crystal  space group  case  theory  remark  surface formation energy [J m-2]  experimental value
B1 PbSe(001) surface  -  film thickness 9.2 Å  PBEsol  -  0.29  -
B4 MgO(101̄0) surface  -  film thickness 11.5 Å  TPSS  doubtful: it includes the strain energy of another functional's geometry  1.32  MgO (Fm-3m): surface energy = 1.2 J/m² (experimental)
monoclinic HfO₂(010) surface  #14  film thickness 10.3 Å  optB88-vdW  doubtful: it includes the strain energy of another functional's geometry  2.92  -
AuIn4  C2/m  (100) surface, 6.1 Å film  r2SCAN+rVV10  doubtful: it includes the strain energy of another functional's geometry  0.62  -
rock-salt ScN(001) surface  #225  film thickness 18.1 Å  SevenNet-l3i5 (machine-learned potential)  -  1.12  -
ordered Mg₀.₇₅Zn₀.₂₅O(112̄0) surface  #166  film thickness 4.5 Å  PET-OMAD-S (machine-learned potential)  -  2.20  -
ordered ZnSe₀.₅Te₀.₅(112̄0) surface  #156  film thickness 6.2 Å  RPBE  -  0.20  -
Ga₂AlAs₂Sb(100) surface  #44  film thickness 4.2 Å  PET-OMAD-S (machine-learned potential)  -  0.55  -
rutile MnF₂(001) surface  -  film thickness 9.9 Å  PBEsol  not the ground state  0.58  -
SnO₂(0001) surface  #152  film thickness 6.4 Å  PBE  -  0.76  -
cuprite (Cu₂O)  -  (111) slab, film thickness 9.9 Å  PBEsol+D3  -  1.35  -
monoclinic Ag₂Te(001) surface  -  film thickness 7.7 Å  PET-OMat-S (machine-learned potential)  -  0.06  -
beta-Ga₂O₃(100) surface  #12  film thickness 6.1 Å  PW91  doubtful: it includes the strain energy of another functional's geometry  0.52  -
CdZn₂O₃(112̄0) surface  #156  film thickness 8.4 Å  PBE  -  0.65  -
Sn₄Ge₃(001) surface  #12  film thickness 12.3 Å  PBE  -  0.28  -
ordered Ge₀.₅Si₀.₅C(112̄0) surface  #160  film thickness 6.4 Å  PBE  -  1.76  -
Cu3Ti-type Cu₃Sn(100) surface  -  film thickness 6.3 Å  PET-OMat-S (machine-learned potential)  -  0.96  -
Al₄P₂AsSb(010) surface  #8  film thickness 4.1 Å  PET-OMAD-S (machine-learned potential)  -  0.66  -
Ga6PAs5  Cm  (010) surface, 18.2 Å film  SevenNet-l3i5 (machine-learned potential)  -  0.53  -
alpha-NaS  P-62m  (10-10) surface, 4.4 Å film  PBE  -  0.43  -
Cd2AsBr  P3m1  (11-20) surface, 8.9 Å film  PET-OMat-S (machine-learned potential)  -  0.11  -
Pd(001) surface  -  film thickness 5.8 Å  PBE  doubtful: it includes the strain energy of another functional's geometry  1.52  Pd (fcc, Fm-3m): mean surface energy = 2.1 J/m²
Cu2Sb-type MnAlGe(100) surface  #129  film thickness 7.8 Å  vdW-DF2  doubtful: it includes the strain energy of another functional's geometry  0.94  -
ordered Ga₀.₅Al₀.₅N(112̄0) surface  #156  film thickness 7.9 Å  SevenNet-l3i5 (machine-learned potential)  -  1.92  -